| Formula | Symmetry | Case | Theory | Remark | Defect formation enthalpy ΔHf [eV] |
|---|---|---|---|---|---|
| MgLa₂MoO₆ | R3̄ | neutral Mg antisite on the La site, 30-atom cell, μi = μi(pure element) | DFT-r2SCAN | - | 3.04 |
| W2IrPt | P4/mmm | neutral Pt-on-W antisite, 36-atom cell, from the pure elements | DFT-HSE06 | doubtful: it includes the strain energy of another functional's geometry | 0.11 |
| ordered In₀.₂₅Ga₀.₂₅Al₀.₅P | P222₁ | neutral P vacancy defect (next to 2 Al, 1 Ga and 1 In), 32-atom cell, μi = μi(pure element) | SCAN | doubtful: it includes the strain energy of another functional's geometry | 3.71 |
| Ti₃Pt₂NiSi₃ | Imm2 | neutral Si vacancy defect (next to 2 Ni, 2 Pt and 6 Ti), 36-atom cell, μi = μi(pure element) | DFT-HSE06 | doubtful: it includes the strain energy of another functional's geometry | 4.97 |
| ordered Ga₀.₂₅Al₀.₇₅As | I4̄2m | neutral As vacancy defect, 32-atom cell, μi = μi(pure element) | WC | doubtful: it includes the strain energy of another functional's geometry | 3.67 |
| Mg3Ru | I4/mmm | neutral Mg vacancy (site 3 of 3), 32-atom cell, Ru-rich | PET-OMAD-S (machine-learned potential) | - | 1.07 |
| ZrSn4S7Se3 | P3m1 | neutral S interstitial, 45-atom cell, from the pure elements | DFT-r2SCAN | doubtful: it includes the strain energy of another functional's geometry | 1.28 |
| Zr₇C₂N₅ | P1̄ | neutral Zr vacancy defect (next to 3 C and 3 N), 28-atom cell, μi = μi(pure element) | DFT-r2SCAN | - | 4.96 |
| NaScPb₂O₆ | R3 | neutral O vacancy defect (site 1 of 2), 30-atom cell, μi = μi(pure element) | DFT-r2SCAN | - | 2.18 |
| BaY₂O₄ | Cmcm | neutral O vacancy defect (next to 3 Y), 28-atom cell, μi = μi(pure element) | DFT-HSE06 | doubtful: it includes the strain energy of another functional's geometry | 6.92 |
| YAu₂Al₃ | P6/mmm | neutral Al vacancy defect, 54-atom cell, μi = μi(pure element) | vdW-DF2 | doubtful: it includes the strain energy of another functional's geometry | -0.24 |
| SrAg₆Zn₆ | C2/m | neutral Zn vacancy defect (site 1 of 3), 26-atom cell, μi = μi(pure element) | rev-vdW-DF2 | doubtful: it includes the strain energy of another functional's geometry | 0.81 |